DFT results

With DFT-r2SCAN, we obtain for Lu3GaZr2F20 [P1] a ρ of 4.45 g cm⁻³, an energy above the lowest-energy combination of other phases of 48 meV/atom and a cohesive energy of 5.70 eV/atom.

Calculations on Cs₂NaAlSb₂ [Ibam] with r2SCAN+rVV10 yield a ρ of 4.25 g cm⁻³ and a cohesive energy of 2.65 eV/atom.

With r2SCAN+rVV10, we obtain for BaPt2In2 [I4/mmm] a ρ of 10.53 g cm⁻³, an energy above the lowest-energy combination of other phases of 12 meV/atom, a cohesive energy of 4.72 eV/atom and a density of states at the Fermi level of 0.56 per eV per atom.

With r2SCAN+U, we obtain for cubic Cs$_{3}$CoF$_{6}$ [Fm$\bar{3}$m, no. 225] a ρ of 4.53 g cm⁻³ and an energy above the lowest-energy combination of other phases of -7 meV/atom.

With r2SCAN+rVV10, we obtain for cubic Rb$_{2}$NaYCl$_{6}$ [Fm$\bar{3}$m, no. 225] a ρ of 2.81 g cm⁻³, an energy above the lowest-energy combination of other phases of 15 meV/atom and a cohesive energy of 3.98 eV/atom.

Calculations on tetragonal Na$_{3}$BeF$_{5}$ [P4/ncc, no. 130] with DFT-r2SCAN yield a ρ of 2.68 g cm⁻³ and a cohesive energy of 4.45 eV/atom.

With DFT-r2SCAN, we obtain for LuBeF5 [C2/c] a ρ of 4.51 g cm⁻³, an energy above the lowest-energy combination of other phases of 54 meV/atom and a cohesive energy of 5.75 eV/atom.

With DFT-r2SCAN, we obtain for ZrCuSi [I4/mmm] a ρ of 6.49 g cm⁻³, an energy above the lowest-energy combination of other phases of 5 meV/atom, a cohesive energy of 5.45 eV/atom and a density of states at the Fermi level of 0.31 per eV per atom.